B20 CoSi (P213), -2% uniaxial strain along [001]
functional: PBEsol
strain energy E_s: 4.600 meV/atom
uniaxial normal stress (compression negative): -6.888 GPa

HfTiSi2O8 (I-4m2), +2.4% biaxial strain in the (001) plane
functional: PBE
remark: doubtful
strain energy E_s: 11.42 meV/atom

monoclinic In4GaP5 (Cm), under biaxial strain of -3% in the (010) plane
functional: PET-OMat-S+D3(BJ) (machine-learned potential)
strain energy E_s: 18.08 meV/atom
average in-plane normal stress (+ tensile, − compressive): -4.044 GPa

W2Se3Te, atomically thin sheet, uniaxial ΔL/L_0 = -3% along the in-plane direction orthogonal to a shortest lattice vector
functional: Stillinger-Weber (force field)
strain energy E_s: 10.56 meV/atom
σ_2D (uniaxial, tensile positive): -3.502 N/m

monoclinic SnGe2Si3N8 (Pm), uniaxially strained by -2% along [001]
functional: PBE
strain energy E_s: 3.340 meV/atom
uniaxial normal stress (compression negative): -4.321 GPa

Hf2TiS6, atomically thin sheet, in-plane strain: -0.5%, biaxial
functional: PET-MAD-S 1.6 (machine-learned potential)
strain energy E_s: 0.505 meV/atom
mean normal membrane stress (tension positive): -0.445 N/m

trigonal LaYO3 (P3m1), uniaxially strained by +2.4% along [1-100]
functional: LDA
strain energy E_s: 1.552 meV/atom
uniaxial normal stress (compression negative): 1.378 GPa

trigonal Hg2SSe (P3m1), under biaxial strain of +2.4% in the (0001) plane
functional: r2SCAN
strain energy E_s: 8.173 meV/atom
average in-plane normal stress (+ tensile, − compressive): 1.992 GPa

rhombohedral BaTiO3, -4.5% [0001] uniaxial strain, lateral dimensions fixed
functional: rigid-ion Morse (force field)
remark: doubtful
strain energy E_s: 29.59 meV/atom
uniaxial normal stress (compression negative): -17.04 GPa

cubic SnS2 (Fd-3m), under biaxial strain of +0.75% in the (001) plane
functional: PET-OMat-S (machine-learned potential)
strain energy E_s: 0.563 meV/atom
average in-plane normal stress (+ tensile, − compressive): 0.481 GPa

GaAlAsSb (P3m1), +0.8% uniaxial strain along [0001]
functional: PBE
strain energy E_s: 0.540 meV/atom
uniaxial normal stress (compression negative): 0.880 GPa

trigonal Ga2AlP3 (P3m1), uniaxially strained by +2.4% along [1-100]
functional: PBE
strain energy E_s: 4.769 meV/atom
uniaxial normal stress (compression negative): 3.016 GPa